Q: What does GLLB-SC give for fcc Ar (biaxially strained by +0.8% in the (111) plane) (remark: doubtful)?
A: The directional harmonic mean hole mass ⟨1/mh*⟩⁻¹ is 3.606 m_0.